DFT results

Formula & Symmetry & Case & Method & Remark & Result \\
\hline
In4GaP4As & I-4m2 & at 1 GPa & PBEsol & - & lowest zone-center optical phonon frequency (negative if imaginary) 44.66 1/cm \\
PtNi5 & P-6m2 & - & HSE06 & doubtful: the cell isn't fully relaxed & mean atomic volume 12.4 Å³/atom \\
Ag2InGaO4 & P-3m1 & - & r2SCANh & - & calculated band-gap energy 1.57 eV \\
ordered In0.6Al0.4P0.8Sb0.2 & R3m & (0001) biaxial strain, ε = +3% & r2SCAN & - & mean atomic volume 26.3 Å³/atom \\
Cd3STe2 & P3m1 & - & HSE06 & - & calculated band-gap energy 0.99 eV \\
HfPbGe2O8 & Pmmm & - & GW (G₀W₀@PBEsol) & - & calculated band-gap energy 1.61 eV \\
TiW2 & P-3m1 & - & PBEsol+DMFT & - & highest long-lived on-site d-electron moment in the paramagnetic (PM) phase 0.193 μB; instantaneous d-shell moment (maximum over sites) 1.598 μB; quasiparticle mass renormalization 1.110 \\
ScPt2Sn & P4/mmm & - & HSE06 & - & electronic density of states near the Fermi level (within about 0.2 eV) 0.344 states/eV per atom; Fermi velocity averaged over the Fermi surface 7.618 10⁵ m/s; elastic constant C11 213.5 GPa; elastic constant C12 101.7 GPa; elastic constant C13 142.6 GPa; elastic constant C33 208.9 GPa \\
ordered CuGaS0.5Te1.5 & C2 & - & LDA & - & direction-averaged hole mass mh (harmonic mean) 0.135 m_0 \\
Gd3GaO & Pm-3m & under uniaxial strain of -2.4% in the [001] direction & PBEsol & not the ground state & calculated density 9.050 g cm⁻³; nearest-neighbor distance averaged over all atoms 2.520 angstrom; shortest center-to-vertex distance in the Gd coordination polyhedron 2.293 angstrom; maximum distance from Gd to its first-shell neighbors 2.361 angstrom; mean transverse normal strain 0.511 % \\
TaTiGe2 & P2/m & - & r2SCAN+SOC & - & mean atomic volume 16.3 Å³/atom \\
BaYAgS2Se & Cmcm & - & r2SCAN & - & static εr 17.3 \\